{"formula": "Ta2Ru3Al", "sg": "P4/mmm", "xc": "PBEsol", "bulk modulus [GPa]": 255}
{"formula": "HfTiV2Se8", "sg": "C2/m, monoclinic", "case": "free-standing 2D crystal, 2-layer stack", "xc": "vdW-DF-cx", "net magnetic moment [μB per atom]": 0.19}
{"formula": "(110) BaY4In5 surface", "sg": "P4/mmm, tetragonal", "case": "slab thickness = 5.3 Å", "xc": "r²SCAN+SOC", "remark": "doubtful", "density of states within about 0.2 eV of the Fermi level [states/eV per atom]": 0.703}
{"formula": "dizirconium silicide", "sg": "I4/mcm, tetragonal", "case": "substitutional Cd impurity at the Si site (CdSi), x_Cd = 25%", "xc": "SCAN+rVV10", "density of states within about 0.4 eV of the Fermi level [states/eV per atom]": 0.706}
{"formula": "LaPdSn2", "sg": "Cmcm", "case": "(001) surface, 4.6 Å film", "xc": "r2SCAN", "work function [eV]": 4.26}
{"formula": "Sr2NiPt5Ga8", "sg": "Imma, orthorhombic", "case": "two solute atoms far from each other", "xc": "GAM", "remark": "doubtful: it includes the strain energy of another functional's geometry", "interaction energy of the pair (negative for attraction) [eV]": -0.009}
{"formula": "NaScBi2O6", "sg": "R3", "case": "Sb substituting for Bi (site 1 of 2), 1 in 8", "xc": "r2SCAN", "lattice constant a [Å]": 5.571, "lattice constant c [Å]": 15.50, "mean distance from the doped site to its 6 nearest neighbours [Å]": 2.016, "change in volume per atom [%]": -1.034}
{"formula": "(110) NiTaO4 surface", "sg": "I41md, tetragonal", "case": "slab thickness = 4.6 Å", "xc": "N12-SX", "net magnetic moment [μB per atom]": 0.17}